First-principles data

formula	system	method	remark	E_m of the substitutional Sn–Mo vacancy pair along [-111] [eV]	E_m of the substitutional Sn–Mo vacancy pair along [1-12] [eV]
Sn diffusion along the coincidence interface of Mo(110) with Ti-terminated TiN(111)	14:13 surface unit cells, twist angle 0.8°, in-plane strain in TiN of 0.2% and -2.7%	GGA-PBEsol	the same calculation in r2SCAN missed its lab check; an idealized interface	1.76	1.76